First-principles data

PBEsol at r2SCAN's lattice run on hexagonal gallium nitride, complex of an interstitial H atom and an interstitial H atom, charge 0, C3v symmetry, local vibrational mode: the 3rd highest of 3, mainly a rattling of the whole H2 molecule finished: ν_harm = 869 cm-1
r2SCAN+rVV10 run on a-SiO2 with 4.1 surface OH sites per nm², band of the rock of CH3 bonded to Si (mixed with the antisymmetric Si-C stretch of CH3 bonded to Si; the 2nd highest in wavenumber of 3 such; 2 modes per cell) at the reacting site after the step O-H* + SiMe3(OEt) → O-SiMe3* + EtOH, 1.5 nm² cell (remark: such values missed their lab check in r2SCAN+rVV10; one small patch, and a learned potential made the glass; the product may have lower forms) finished: harmonic vibrational frequency (intensity-weighted average) = 769 cm-1, harmonic frequency ω of the deuterated analog (D for H) = 626 cm-1
PBEsol at r2SCAN's lattice run on corundum (alumina), complex of a Zn dopant on an Al site and a C dopant on an Al site, charge +2, C1 symmetry, local vibrational mode: the 2nd highest of 3 (remark: its lab check passed, but had no case like this) finished: ν_harm = 1354 cm-1
r2SCAN+rVV10 run on bare Si(001)-2×1, gain peak (mostly the antisymmetric stretch of H bonded to two Si) in the infrared difference spectrum (after less before, reacting groups only, field normal to the surface, 20 cm-1 line width) of the step Si2H6(g) → Si2H5* + H* (at the two atoms of one dimer (bare Si and bare Ge)), 2.4 nm² cell (remark: the product may have lower forms) finished: ν̃_harm = 1788 cm-1
GGA-PBEsol run on β-Si3N4(0001) with NH2 and NH coverages of 6.0 and 6.0 nm⁻², band of the bend of NH bonded to two Si (the lower in wavenumber of 2 such; one mode per cell) at the reacting site after the step N-H* + MoF6 → N-MoF5* + HF, 1.5 nm² cell (remark: such values missed their lab check in r2SCAN+rVV10; the product may have lower forms) finished: ν̃_harm = 725 cm-1
GGA-PBEsol run on H-terminated Ge(001)-(2×1), band of the twist of GeH2 bonded to two Ge (mixed with the wag of GeH2 bonded to two Ge; 2 modes per cell) at the reacting site before the step H* + H* → H2(g) (with both atoms from the first of two neighbouring top atoms that aren't dimerised (GeH-H and GeH-H); each site atom also has an outer H), 2.6 nm² cell finished: harmonic vibrational frequency (intensity-weighted average) = 544 cm-1
r2SCAN+rVV10 run on bare monoclinic HfO2(-111), gain peak (mostly the umbrella of CH3 bonded to Si) in the infrared difference spectrum (after less before, reacting groups only, field normal to the surface, 20 cm-1 line width) of the step SiMe3(NMe2) → SiMe3* + NMe2*, 1.3 nm² cell (remark: such values missed their lab check in r2SCAN+rVV10; the product may have lower forms) finished: ν̃_harm = 1269 cm-1
RPBE at r2SCAN's lattice run on 4H-silicon carbide in P6_3mc, No. 186, interstitial C, 4H polytype, charge 0, Cs symmetry, local vibrational mode: the 3rd highest of 4, mostly of atoms other than the defect's C (remark: the ground state's spin is unsure) finished: ν_harm = 1006 cm-1
HSE06-D3(BJ) run on NH2/H-terminated AlN(10-10) (one NH2 on each surface Al, one H on each surface N), band of the antisymmetric N-H stretch of NH2 bonded to Al and Hf (one mode per cell) at the reacting site after the step N-H* + HfCl4 → N-HfCl3* + HCl, 0.9 nm² cell (remark: the product may have lower forms) finished: ν̃_harm = 3535 cm-1
ωB97X-D3(BJ) run on gaseous AlCl2⁻, singlet, anion of: aluminium dichloride finished: ω_harm (mode 1 of 3, numbered by increasing wavenumber) = 148 cm-1, ω_harm (mode 2 of 3, numbered by increasing wavenumber) = 351 cm-1, ω_harm (mode 3 of 3, numbered by increasing wavenumber) = 370 cm-1
r2SCAN+rVV10 run on clean Si0.25Ge0.75(001)-2×1, band of the antisymmetric deformation of SiH3 bonded to Si (mixed with the scissor of SiH2 bonded to two Si; 3 modes per cell) at the reacting site after the step Si2H6(g) → Si2H5* + H* (at the two atoms of one dimer (bare Si and bare Si)), 2.5 nm² cell (remark: the product may have lower forms) finished: harmonic vibrational frequency (intensity-weighted average) = 918 cm-1, harmonic frequency ω of the deuterated analog (D for H) = 661 cm-1
r²SCAN run on monoclinic zirconia, complex of a C dopant on an O site and a C dopant on an O site, charge 0, at a 4-fold site of O and a 3-fold site of O, C1 symmetry, local vibrational mode: the only one, mainly a stretch of C-C (remark: its lab check passed, but had no case like this) finished: ν_harm = 1364 cm-1, harmonic LVM frequency ω of the doubly ¹³C-labeled defect (both ¹²C replaced) = 1310 cm-1